DFT results

K3 O7 Si2 Sm1 (P6₃/mcm, #193) | r²SCAN | ΔE(VB1–VB2) 0.00 eV
cobalt(III) phosphate (Pna2₁, #33) | r²SCAN+U | critical temperature for antiferromagnetic order 43 K | TMF 74 K | TCW -98 K | magnon band width 12 meV | largest spin-wave velocity 4.4 km s⁻¹ | lowest magnon velocity 2.6 km s⁻¹
In1 Pt1 Yb1 (P6̄2m, #189) | r²SCAN | unscreened Drude plasma energy 2.89 eV | minimum principal-axis bare plasma energy ħω_p,min 2.57 eV | lowest plasmon energy 7.80 eV | −Re(ε)/Im(ε) at a wavelength of 633 nm 0.51 | solar-weighted absorptance of an optically thick sample 38 % | T_vis of a 10 nm film 35 %
AgSbO3 (C2/m) | r²SCAN | ΔEf -1.1 eV atom⁻¹
Cu2 Ga1 Sr1 (P6₃/mmc, #194) | r²SCAN | density of states at the Fermi energy 0.39 per eV per atom
Ac2 Rh1 Si3 (Fmmm, #69) | r²SCAN | n(Si 3p) per atom summed over filled states 2.8 | band center ε_3p − EF of occupied Si states -3.03 eV
C2 Ge1 Sb1 V4 (P6̄m2, #187) | r²SCAN | n(V 3d) per atom summed over filled states 3.9 | band center ε_3d − EF of occupied V states -2.64 eV | n(Ge 4s) per atom summed over filled states 1.5 | band center ε_4s − EF of occupied Ge states -8.99 eV | n(Ge 4p) per atom summed over filled states 2.9 | band center ε_4p − EF of occupied Ge states -3.49 eV
ordered NaInTe₁.₅S₀.₅ (C2, #5) | r²SCAN+rVV10 | distance between the nearest indium and sulfur atoms 2.48 angstrom | distance between the nearest sodium and sulfur atoms 2.75 angstrom | distance between the nearest indium and tellurium atoms 2.78 angstrom
Fe4 Ga1 Ti3 (P4/mmm, #123) | r²SCAN | net magnetization 0.5 Bohr magnetons per atom
Sr2Ni2In (Immm) | r²SCAN | n(Ni 3d) per atom summed over filled states 9.0 | band center ε_3d − EF of occupied Ni states -1.42 eV | n(In 5s) per atom summed over filled states 1.6 | band center ε_5s − EF of occupied In states -5.68 eV | n(In 5p) per atom summed over filled states 2.9 | band center ε_5p − EF of occupied In states -2.03 eV
B4 Co11 Nd3 (P6/mmm, #191) | r²SCAN (remark: 4f moments left out) | fractional change in magnetic moment per fractional change in volume 1.63 | B 165 GPa
C4 Hf1 Sc1 Ta2 (P2/m, #10) | r²SCAN | cell volume per atom 12 Å3/atom